When the Σ9 (111)/(-1-15)[1-10] asymmetric tilt grain boundary in fluorite CoSi2 is calculated with r2SCAN (remark: may include another fault beside the boundary; a lower structure may exist), the radius of the largest interstitial hole, to the nearest nucleus is 2.36 Å.